Calculated properties

According to r²SCAN, HfCa2O4 (space group Pbam) has a theoretical smallest direct gap of 4.399 eV.